Computed values

gas-phase reaction Al(CH3CH(CH3)O)(CH3)2 + Si(OH)2(OSiH3)2 → Al(OSi(OH)(OSiH3)2)(CH3CH(CH3)O)(CH3) + CH4, second reactant: a molecular model of a geminal silanol; surface modeled: silica
functional: ωB97X-D3(BJ)
remark: the new group bends back onto the metal, which a surface may not allow
Mayer's bond order for the new aluminum-oxygen bond in the first-listed product: 0.85